gamma-Ge₃N₄ by r2SCAN meta-GGA → cohesive energy 4.43 eV/atom
filled skutterudite CeFe4P12 in Im-3 by r2SCAN+rVV10 → cohesive energy 4.54 eV/atom
EuIn2As2 in P63/mmc by r2SCAN+rVV10 → cohesive energy 3.56 eV/atom
zinc-blende AlP in F-43m, on the r2SCAN structure by RPA → cohesive energy 4.10 eV/atom; vs experiment: cohesive energy 4.26 eV per atom (bulk 3D crystal)
Ca₃Cr₂O₁₂Si₃ garnet by r2SCAN meta-GGA → cohesive energy 6.16 eV/atom
Ca₂N in R3̄m, no. 166 by r2SCAN meta-GGA → cohesive energy 3.89 eV/atom
CdCl2-type I₂Ni by r2SCAN meta-GGA → cohesive energy 2.73 eV/atom; vs experiment: cohesive energy 2.48 eV per atom (heats of formation)
USi2 in I41/amd by r2SCAN+rVV10 → cohesive energy 5.61 eV/atom
Cl₄Zr in P2/c, no. 13, r2SCAN+rVV10 optimized structure by diffusion Monte Carlo → cohesive energy 4.36 eV/atom; vs experiment: cohesive energy 4.28 eV per atom (heats of formation)
EuKPSe₄ in P2₁/m, no. 11 by r2SCAN meta-GGA → cohesive energy 3.52 eV/atom
LiNiPO4 in Pnma by r2SCAN+rVV10 → cohesive energy 5.28 eV/atom
BNi₃ in Pnma, no. 62 by r2SCAN+rVV10 → cohesive energy 5.50 eV/atom